Hf2Eu2O7 (Fd-3m, cubic); PBEsol; f-electron excitation energy to the unoccupied bands in the Hubbard-I approximation: 8.5 eV
UH2P2O6 (P-3m1, trigonal); PBEsol; f-electron excitation energy to the unoccupied bands in the Hubbard-I approximation: 5.5 eV